MgPt2Si2 [#12], neutral Pt vacancy, supercell size: 30 atoms, reference: pure elements by MACE-MPA-0 (machine-learned potential) -> formation energy 2.33 eV
super-Cmcm indium antimonide, substitutional P on the Sb site (6-fold site), substituted fraction x = 1/12 by PET-OMAD-S (machine-learned potential) -> substitution energy 0.28 eV